First-principles data

Mo2S2SeTe (space group P3m1); r2SCAN+rVV10; a 3.296 Å; cell length c 26.02 Å
Ti₂NbVO₈ (space group Cmm2); PBEsol; calculated band-gap energy 0.0 eV
inverse spinel Cd2SnO4 (space group Imma), neutral Cd interstitial, 28-atom cell; revPBE (remark: doubtful); M_tot per cell 0.000 μ_B
In₂BiGaO₆ (space group R3); WC; ΔHf -1.5 eV atom⁻¹
Cd₃Se₂Te (112̄0) (space group P3m1), film thickness 6.7 Å; PET-OMat-S (machine-learned potential); E_surf 0.2 J m⁻²
ordered Na₀.₅Li₀.₅Se₀.₇₅S₀.₂₅ (space group P3m1); revPBE (remark: doubtful: the cell and its end members may not have kept one structure); formation energy referenced to the P3m1 phases of NaLiS₂ and NaLiSe₂ 17.18 meV atom⁻¹
AgO₄I (space group I4̄2m), S substituting for I, substituted fraction x = 1/4; r2SCAN+rVV10; calculated widest gap in the density of states around EF 1.940 eV; calculated energy gap between occupied and unoccupied states 0.000 eV; vs experiment: undoped AgO4I (I41/a): optical gap = 1.69 eV (powder, direct, UV-vis diffuse reflectance)
Cs2CrFeCl6 (space group C2/m); vdW-DF; magnetic moment 0.7 μB per atom
IrCuAl₄ (space group R3̄m); PBE; bulk elastic modulus 109 GPa
ZrVB₄ (space group Immm); PBEsol; volume 9 Å³ per atom
CuAu-ordered Ga2PAs (space group P-4m2), neutral Ga-on-As antisite, 32-atom cell, from the pure elements; LDA (remark: doubtful: it includes the strain energy of another functional's geometry); ΔEf 2.1 eV
IrPdSi₂ (space group Pmn2₁); WC; density of states within about 0.4 eV of the Fermi energy 0.191 states/eV per atom